1. SrHfO3 (P4/mbm, no. 127), uniaxial [110] strain of -1.5%: r²SCAN average Poisson strain 0.258 %
2. B2 CoFe (Pm-3m, no. 221): GGA-PBEsol magnetic moment 2.2 μ_B/atom; vs expt.: saturation moment per atom = 2.42 μB (ordered alloy)
3. In3AlSb2As2 (C2): GGA-PBEsol Debye characteristic temperature from elastic data 232.9 K
4. SnYSbTe4, two-dimensional structure: GGA-PBEsol CBM effective mass 0.22 m₀
5. SnSi4CGe4 (Cm, no. 8): GGA-PBEsol V/N 20 Å³ per atom
6. ZrVCl6 (Fm-3m): GGA-PBEsol (remark: not the ground state; doubtful) CBM effective mass 0.67 m₀
7. Ru3Ge (Pm-3m): GGA-PBEsol density ρ 11.47 g/cm³, nearest-neighbor distance averaged over all atoms 2.680 angstrom, lattice constant a 3.789 angstrom, mean bond length between the Ru site and its 12 nearest neighbours 2.680 angstrom
8. Fe2BiCl, two-dimensional structure: HSE06 magnetic moment 1.5 μ_B/atom
9. rock salt MgTe, (001) biaxial strain, ε = +1%: r²SCAN strain energy Es 1.509 meV per atom, mean in-plane stress σ∥ (positive = tensile) 1.006 GPa
10. TiAlO3 (R-3, no. 148): GGA-PBEsol enthalpy of formation -3.0 eV per atom
11. Mn2SeTe (P4/mmm): MACE-MPA-0 (machine-learned potential) (remark: not the ground state; without LO-TO splitting) top zone-centre optical mode 179 cm⁻¹
12. Na2ReCl6 (Fm-3m, no. 225): WC (remark: doubtful: it includes the strain energy of another functional's geometry) enthalpy of formation -1.1 eV per atom